First-principles data

sphalerite ZnSe by rSCAN → hole mass (harmonic mean over directions) 0.276 m_e; vs experiment: hole mass 0.6 m_e (density-of-states)
cubic CdTe by revTPSS → hole mass (harmonic mean over directions) 0.177 m_e; vs experiment: hole mass 0.63 m_e